First-principles data

r2SCAN meta-GGA gives an O atom (bonded to 1 Ga and 3 Zn; 3.78 Å from the defect) at an O vacancy holding two H (charge +2; as one H on metal and a hydroxyl; the missing O was bonded to 2 Ga and 1 Zn; nearest metals Ga at 1.8 Å, Zn at 2.2 Å, Ga at 2.9 Å, Zn at 3.1 Å and Ga at 3.2 Å) in gallium zinc oxide (amorphous, 1 Ga per 1 Zn) (remark: not checked against measurements; a learned potential made the glass; without the cell's charged background, about 0.2 eV higher per unit of positive charge; with the core hole its sign may differ) an initial-state O 1s binding-energy shift (relative to its element's mean in the defect-free film) of 0.28 eV and an initial-state O 1s binding-energy shift (relative to the same atom without the defect) of 0.22 eV. r2SCAN meta-GGA predicts that an O atom (bonded to 1 In and 2 Ga; 2.72 Å from the defect) at interstitial H (charge -1; as H on metal; nearest metals Ga at 1.5 Å, In at 2.2 Å, Ga at 2.7 Å, Ga at 3.1 Å and Ga at 3.2 Å) in indium gallium oxide (amorphous, 1 In per 5 Ga) (remark: not checked against measurements; a learned potential made the glass; usually not the lowest form at this charge; without the cell's charged background, about 0.2 eV higher per unit of positive charge; with the core hole its sign may differ) has an initial-state O 1s binding-energy shift (relative to its element's mean in the defect-free film) of -0.07 eV and an initial-state O 1s binding-energy shift (relative to the same atom without the defect) of -0.02 eV. r2SCAN meta-GGA gives an O atom (bonded to 2 Ga and 1 Zn; 3.40 Å from the defect) at interstitial H (charge -1; as a hydroxyl; nearest metals Ga at 2.5 Å, In at 2.6 Å, In at 2.7 Å, In at 3.0 Å and In at 3.2 Å) in amorphous oxide with a metal composition of In:Ga:Zn = 2:3:1 (remark: not checked against measurements; a learned potential made the glass; it may ionize in a larger cell; metals trap two of the electrons, and in HSE06 such forms are almost never as stable as charge +1; without the cell's charged background, about 0.2 eV higher per unit of positive charge; with the core hole its sign may differ) an initial-state O 1s binding-energy shift (relative to its element's mean in the defect-free film) of -0.10 eV and an initial-state O 1s binding-energy shift (relative to the same atom without the defect) of 0.00 eV. r2SCAN meta-GGA predicts that an O atom (bonded to 2 In and 2 Zn; to 3 In and 2 Zn without the defect; 3.00 Å from the defect) at an O vacancy holding one H (charge -1; as H on metal; the missing O was bonded to 3 In; nearest metals In at 1.7 Å, In at 2.3 Å, In at 2.5 Å, In at 3.0 Å and In at 3.0 Å) in indium zinc oxide (amorphous, 2 In per 1 Zn) (remark: not checked against measurements; a learned potential made the glass; the structure isn't a minimum in HSE06; it may ionize in a larger cell; metals trap two of the electrons, and in HSE06 such forms are almost never as stable as charge +1; without the cell's charged background, about 0.2 eV higher per unit of positive charge; with the core hole its sign may differ) has an initial-state O 1s binding-energy shift (relative to its element's mean in the defect-free film) of -0.12 eV and an initial-state O 1s binding-energy shift (relative to the same atom without the defect) of -0.34 eV. r2SCAN meta-GGA gives an O atom (bonded to 3 Ga; to 1 In and 2 Ga without the defect; 1.74 Å from the defect) at interstitial H (charge -1; as a hydroxyl; nearest metals Ga at 2.4 Å, In at 2.7 Å, Ga at 2.8 Å, Ga at 3.1 Å and Ga at 3.2 Å) in indium gallium oxide (amorphous, 1 In per 2 Ga) (remark: not checked against measurements; a learned potential made the glass; metals trap two of the electrons, and in HSE06 such forms are almost never as stable as charge +1; includes a lasting rearrangement of the glass; without the cell's charged background, about 0.2 eV higher per unit of positive charge; with the core hole its sign may differ) an initial-state O 1s binding-energy shift (relative to its element's mean in the defect-free film) of 0.19 eV and an initial-state O 1s binding-energy shift (relative to the same atom without the defect) of 0.58 eV. r2SCAN meta-GGA predicts that an O atom (bonded to 1 In, 1 Ga and 1 Zn; 3.33 Å from the defect) at an O vacancy with one H 3.6 Å away (charge -1; as H on metal; the missing O was bonded to 2 In and 1 Zn; the metals nearest to the vacant site are Zn at 1.4 Å, Ga at 1.5 Å, In at 2.4 Å, Zn at 2.9 Å and Zn at 3.5 Å) in melt-quenched amorphous InGaZnO4 (quench rate 3 K/ps) (remark: not checked against measurements; a learned potential made the glass; metals trap two of the electrons, and in HSE06 such forms are almost never as stable as charge +1; without the cell's charged background, about 0.2 eV higher per unit of positive charge; with the core hole its sign may differ) has an initial-state O 1s binding-energy shift (relative to its element's mean in the defect-free film) of -0.26 eV and an initial-state O 1s binding-energy shift (relative to the same atom without the defect) of -0.11 eV. r2SCAN meta-GGA gives an O atom (bonded to 3 In and 1 Ga; 3.64 Å from the defect) at an O vacancy (charge +2; the missing O was bonded to 3 In and 1 Ga; nearest metals In at 2.3 Å, In at 2.4 Å, Ga at 2.4 Å, In at 2.5 Å and Ga at 3.7 Å) in amorphous oxide with a metal composition of In:Ga:Zn = 3:2:1 (remark: not checked against measurements; a learned potential made the glass; without the cell's charged background, about 0.2 eV higher per unit of positive charge; with the core hole its sign may differ) an initial-state O 1s binding-energy shift (relative to its element's mean in the defect-free film) of 0.55 eV and an initial-state O 1s binding-energy shift (relative to the same atom without the defect) of 0.18 eV. r2SCAN meta-GGA gives an O atom (bonded to 1 In and 2 Ga; 3.92 Å from the defect) at an O vacancy (charge +2; the missing O was bonded to 2 In and 1 Ga; nearest metals Ga at 2.1 Å, In at 2.2 Å, In at 2.3 Å, In at 3.2 Å and Zn at 3.3 Å) in amorphous oxide with a metal composition of In:Ga:Zn = 3:1:1 (remark: not checked against measurements; a learned potential made the glass; includes a lasting rearrangement of the glass; without the cell's charged background, about 0.2 eV higher per unit of positive charge; with the core hole its sign may differ) an initial-state O 1s binding-energy shift (relative to its element's mean in the defect-free film) of 0.32 eV and an initial-state O 1s binding-energy shift (relative to the same atom without the defect) of 0.30 eV. r2SCAN meta-GGA gives an O atom (bonded to 3 In and 1 Ga; to 2 In and 1 Ga without the defect; 2.90 Å from the defect) at an O vacancy holding one H (charge +1; as H on metal; the missing O was bonded to 2 In and 2 Ga; nearest metals Ga at 1.8 Å, Ga at 2.6 Å, In at 2.7 Å, Ga at 3.5 Å and Ga at 3.5 Å) in indium gallium oxide (amorphous, 2 In per 1 Ga) (remark: not checked against measurements; a learned potential made the glass; includes a lasting rearrangement of the glass; without the cell's charged background, about 0.2 eV higher per unit of positive charge; with the core hole its sign may differ) an initial-state O 1s binding-energy shift (relative to its element's mean in the defect-free film) of 0.46 eV and an initial-state O 1s binding-energy shift (relative to the same atom without the defect) of 0.02 eV. r2SCAN meta-GGA predicts that an O atom (bonded to 2 In and 2 Zn; 3.51 Å from the defect) at interstitial H (charge -1; as a hydroxyl; nearest metals Zn at 2.5 Å, Zn at 2.6 Å, In at 2.7 Å, In at 2.8 Å and In at 3.1 Å) in amorphous oxide with a metal composition of In:Ga:Zn = 1:3:6 (remark: not checked against measurements; a learned potential made the glass; metals trap two of the electrons, and in HSE06 such forms are almost never as stable as charge +1; without the cell's charged background, about 0.2 eV higher per unit of positive charge; with the core hole its sign may differ) has an initial-state O 1s binding-energy shift (relative to its element's mean in the defect-free film) of -0.27 eV and an initial-state O 1s binding-energy shift (relative to the same atom without the defect) of -0.01 eV. r2SCAN meta-GGA predicts that an O atom (bonded to 2 In and 1 Zn; 3.55 Å from the defect) at an O vacancy (charge 0; the missing O was bonded to 2 In and 2 Zn; nearest metals Zn at 1.7 Å, In at 1.8 Å, In at 2.1 Å, Zn at 2.3 Å and Zn at 3.0 Å) in indium zinc oxide (amorphous, 1 In per 1 Zn) (remark: not checked against measurements; a learned potential made the glass; with the core hole its sign may differ) has an initial-state O 1s binding-energy shift (relative to its element's mean in the defect-free film) of -0.39 eV and an initial-state O 1s binding-energy shift (relative to the same atom without the defect) of -0.05 eV. r2SCAN meta-GGA predicts that an O atom (bonded to 2 In and 1 Ga; 2.99 Å from the defect) at interstitial H (charge -1; as H on metal; nearest metals Ga at 1.5 Å, Ga at 1.7 Å, Ga at 2.9 Å, In at 3.0 Å and In at 3.3 Å) in amorphous In-Ga oxide (In:Ga = 1:1) (remark: not checked against measurements; a learned potential made the glass; usually not the lowest form at this charge; without the cell's charged background, about 0.2 eV higher per unit of positive charge; with the core hole its sign may differ) has an initial-state O 1s binding-energy shift (relative to its element's mean in the defect-free film) of -0.43 eV and an initial-state O 1s binding-energy shift (relative to the same atom without the defect) of -0.22 eV.